When Ba2IrPtSn4 (Amm2) is calculated with DFT (r2SCAN), the unscreened plasma energy of free electrons is 4.07 eV, the least unscreened plasma energy over polarisations is 3.10 eV, the lowest plasmon is 11.90 eV, the sunlight absorbed by an opaque piece is 50 %, the daylight through a 10 nm film is 36 % and the width of hyperbolic range is 0.00 eV. When BaCaAu2Ga2 (P-3m1) is calculated with DFT (r2SCAN), the unscreened plasma energy of free electrons is 4.41 eV, the least unscreened plasma energy over polarisations is 1.52 eV, the lowest plasmon is 3.28 eV, the width of clear window above plasmon is 0.00 eV, the plasmonic quality −ε1/ε2 at 633 nm is 0.22 and the sunlight absorbed by an opaque piece is 40 %. We ran DFT (r2SCAN) on AuCaRh (Imma) and found that its unscreened plasma energy of free electrons is 4.07 eV, its least unscreened plasma energy over polarisations is 3.83 eV, its lowest plasmon is 10.80 eV, its plasmonic quality −ε1/ε2 at 633 nm is 0.36, its sunlight absorbed by an opaque piece is 36 % and its daylight through a 10 nm film is 26 %. When La3Pt4As2 (C2/m) is calculated with DFT (r2SCAN), the unscreened plasma energy of free electrons is 3.11 eV, the least unscreened plasma energy over polarisations is 1.16 eV, the lowest plasmon is 13.46 eV, the sunlight absorbed by an opaque piece is 50 %, the daylight through a 10 nm film is 31 % and the width of hyperbolic range is 0.17 eV.